compound; space group; case; theory; remark; result
Cd₃Zn₂Se₄Te; Cm, #8; -; revPBE; doubtful: it includes the strain energy of another functional's geometry; E_f -0.60 eV atom⁻¹
MoS₃; -; two-dimensional crystal, uniaxial ε = -0.75% along the shortest lattice translation; DFT (PBE); doubtful: the cells may differ in a second way, such as a distortion that only some of them made, so their differences needn't come from the stated change; "directionally averaged hole effective mass (harmonic mean) 7.041 m₀; E_strain 0.345 meV per atom"
PbB2CGe; Ima2; at 9 GPa; DFT (PBEsol); -; average volume per atom 14.0 Å3/atom
wurtzite AlN; P6₃mc, #186; biaxially strained by -1% in the (0001) plane; DFT-LDA; -; lowest Γ-point phonon frequency excluding acoustic modes (imaginary reported as negative) 234.1 cm^-1
WSiC₂; P-4m2, #115; -; DFT (PBE); -; "calculated density 8.204 g/cm³; average nearest-neighbor distance 1.952 angstrom; lattice parameter along the a axis 3.156 angstrom; c lattice constant 4.794 angstrom; average distance from the W site to its 4 nearest neighbors 2.045 angstrom"
Cr₂CoPd; P4/mmm, #123; -; PET-OMat-S (machine-learned potential); -; average volume per atom 12.2 Å3/atom
Sn2BiTaO6; P4/mmm; on the lattice of Pb2BiTaO6; DFT (PBEsol); -; N(E) within ~0.2 eV of EF 0.236 states/eV per atom
Mo2SeS3; -; sheet, +0.8% biaxial strain in its plane; DFT (PBEsol); -; ionization energy 5.78 eV